First-principles data

r2SCAN+rVV10 run on Sb2STe2 (space group R3m) finished: electron effective mass m* = 0.13 mₑ
vdW-DF-cx run on Ba4Zr3SnO12 (space group P4/mmm), (001) in-plane biaxial strain of -2% finished: electron effective mass m* = 0.56 mₑ